First-principles data

PBEsol run on hexagonal barium cerium nitride (BaCeN2) in P63/mmc, neutral N interstitial, calculated in a cell of 32 atoms finished: largest host-atom relaxation distance = 0.822 Å
r²SCAN run on trigonal intermetallic Ba2Pt3Zn6 in P31m, neutral H in an interstitial position, calculated in a cell of 33 atoms finished: largest host-atom relaxation distance = 0.637 Å
r²SCAN run on orthorhombic CFe2PSc in Cmcm, neutral Fe monovacancy, calculated in a cell of 30 atoms finished: largest host-atom relaxation distance = 0.075 Å
r²SCAN run on orthorhombic intermetallic MgZn6Ga2 in Immm, neutral Ga interstitial, calculated in a cell of 27 atoms finished: largest host-atom relaxation distance = 1.344 Å
r2SCAN+rVV10 run on NbW3Se6Te2 in Pm, neutral Li interstitial, 24-atom cell (remark: doubtful: the cells may differ in a second way, such as a distortion that only some of them made, so their differences needn't come from the stated change) finished: largest host-atom relaxation distance = 1.053 Å
PBEsol run on Pb6SSe4Te in P1, neutral Li interstitial, 36-atom cell finished: largest host-atom relaxation distance = 0.384 Å
r²SCAN run on cubic intermetallic ZrV4W in F-43m, neutral vanadium monovacancy, calculated in a cell of 24 atoms finished: largest host-atom relaxation distance = 0.146 Å
r²SCAN run on monoclinic CHf6N5 in P2/m, neutral O in an interstitial position, calculated in a cell of 24 atoms finished: largest host-atom relaxation distance = 0.291 Å